Simulation summary

With DFT-HSE06, we obtain for IrCuAl₂ (space group Cmme) (r²SCAN meta-GGA geometry, axes labelled b, c, a from longest to shortest) a ballistic conductance per unit area across the (111) plane of 0.0834 ×10¹⁵ S/m².

With DFT-PBEsol, we obtain for ZrPtGa (space group P-62c) (r2SCAN structure) a ballistic conductance per unit area across the (0001) plane of 0.339 ×10¹⁵ S/m², a ballistic conductance per unit area across the (101̄0) plane of 0.122 ×10¹⁵ S/m², a ballistic conductance per unit area across the (112̄0) plane of 0.126 ×10¹⁵ S/m² and a ballistic conductance per unit area across the (101̄1) plane of 0.234 ×10¹⁵ S/m².

Calculations on K₃Hg₁₁ (space group Immm) (relaxed using the r2SCAN functional, a the shortest axis and c the longest) with DFT-HSE06 yield a ballistic conductance per unit area across the (001) plane of 0.245 ×10¹⁵ S/m², a ballistic conductance per unit area across the (100) plane of 0.277 ×10¹⁵ S/m², a ballistic conductance per unit area across the (010) plane of 0.234 ×10¹⁵ S/m², a ballistic conductance per unit area across the (110) plane of 0.272 ×10¹⁵ S/m², a ballistic conductance per unit area across the (101) plane of 0.280 ×10¹⁵ S/m² and a ballistic conductance per unit area across the (011) plane of 0.249 ×10¹⁵ S/m².

With LAK, we obtain for Ba₃Al₂Ge₂ (space group Immm) (relaxed using the r2SCAN functional, a the shortest axis and c the longest) a ballistic conductance per unit area across the (111) plane of 0.210 ×10¹⁵ S/m².

Calculations on TaFeP (space group Pnma) (r2SCAN structure, axes b < a < c) with r2SCAN + SOC yield a ballistic conductance per unit area across the (001) plane of 0.175 ×10¹⁵ S/m², a ballistic conductance per unit area across the (100) plane of 0.166 ×10¹⁵ S/m², a ballistic conductance per unit area across the (010) plane of 0.217 ×10¹⁵ S/m², a ballistic conductance per unit area across the (110) plane of 0.201 ×10¹⁵ S/m², a ballistic conductance per unit area across the (101) plane of 0.175 ×10¹⁵ S/m² and a ballistic conductance per unit area across the (011) plane of 0.211 ×10¹⁵ S/m².

With r2SCAN + SOC, we obtain for PdBi (space group P63/mmc) (r2SCAN structure) a ballistic conductance per unit area across the (0001) plane of 0.579 ×10¹⁵ S/m², a ballistic conductance per unit area across the (101̄0) plane of 0.623 ×10¹⁵ S/m², a ballistic conductance per unit area across the (112̄0) plane of 0.645 ×10¹⁵ S/m² and a ballistic conductance per unit area across the (101̄1) plane of 0.606 ×10¹⁵ S/m².

Calculations on CaAg₂Ge₂ (space group I4/mmm) with DFT-PBEsol (remark: not checked against measurements) yield a ballistic conductance per unit area across the (001) plane of 0.582 ×10¹⁵ S/m², a ballistic conductance per unit area across the (100) plane of 0.439 ×10¹⁵ S/m², a ballistic conductance per unit area across the (110) plane of 0.456 ×10¹⁵ S/m², a ballistic conductance per unit area across the (101) plane of 0.467 ×10¹⁵ S/m², a ballistic conductance per unit area across the (111) plane of 0.461 ×10¹⁵ S/m² and a direction-averaged specific Sharvin conductance of 0.497 ×10¹⁵ S/m².

Calculations on maldonite (Au₂Bi) (r2SCAN-relaxed structure) with r2SCAN + SOC yield a ballistic conductance per unit area across the (001) plane of 0.311 ×10¹⁵ S/m², a ballistic conductance per unit area across the (110) plane of 0.322 ×10¹⁵ S/m² and a ballistic conductance per unit area across the (111) plane of 0.319 ×10¹⁵ S/m².